C in Fd-3m, interstitial C next to interstitial C, charge -1, C1 symmetry, local vibrational mode: the 3rd highest of 9 found about its light atoms, mainly a stretch of C-C | r²SCAN | share of the mode's kinetic energy on the defect's C with the longer distance to its nearest C 0.54 | fractional contribution to the mode kinetic energy from one C neighbor 1.35 Å from the defect's C 0.39 | fractional contribution to the mode kinetic energy from one C neighbor 1.42 Å from the defect's C 0.02 | deviation of the mode displacement from a ⟨110⟩ axis for the defect C farther from its nearest C 24 degrees
HfZrO₄ in Pc, silicon-silicon pair (Si_Hf–Si_Hf), polar orthorhombic phase, Hf and Zr in alternate (001) planes, charge 0, C1 symmetry, local vibrational mode: the 3rd highest of 3 found about its light atoms, mostly of atoms other than the defect's Si and Si | r²SCAN (remark: may lie within the host's longitudinal optical band) | fraction of the mode's kinetic energy on one O atom 1.86 Å from the defect Si atom 0.19 | fraction of the mode's kinetic energy on one O atom 1.77 Å from the defect Si atom 0.18 | fraction of the mode's kinetic energy on one O atom 1.71 Å from the defect Si atom 0.16 | fractional contribution to the mode kinetic energy from an O atom in the neighbourhood of the defect 0.11 | fraction of the mode's kinetic energy on one O atom 1.70 Å from the defect Si atom 0.05 | fraction of the mode's kinetic energy on the defect Si atom that is closer to its nearest O 0.03
zinc-blende InP in F-43m, Mg on In's site next to interstitial H, charge 0, C3v symmetry, local vibrational mode: the 4th highest of 8, mostly of atoms other than the defect's H and Mg | r²SCAN (remark: the cell may be too small; may lie within the host's longitudinal optical band) | kinetic energy fraction of the mode localised on the largest contributor of the 3 P neighbours at 2.46 Å from the defect Mg 0.13 | 2nd highest kinetic energy distribution (KED) fraction among the 3 phosphorus atoms 2.46 Å from the defect's magnesium 0.13 | fraction of the mode's kinetic energy on a P atom 2.46 Å from the defect's Mg atom (3rd largest fraction among 3 such atoms) 0.13 | fractional contribution to the mode kinetic energy from a P atom in the neighbourhood of the defect 0.07
α-GaN, magnesium-germanium pair (Mg_Ga–Ge_Ga), charge 0, C1 symmetry, local vibrational mode: the 2nd highest of 4, in a phonon gap | r²SCAN | fraction of the mode's kinetic energy localized on the defect's Mg atom 0.41 | fractional contribution of a nearby gallium atom to the kinetic energy of the mode (greater of 2 such contributions) 0.08 | fraction of the mode's kinetic energy on a nearby Ga atom (smaller contribution of 2 such atoms) 0.07 | fractional contribution to the mode kinetic energy from a Ge atom in the neighbourhood of the defect 0.06 | fraction of the mode's kinetic energy on one N atom 2.02 Å from the defect Mg atom 0.05 | inclination to the c axis of the motion of the magnesium atom in the defect 85 degrees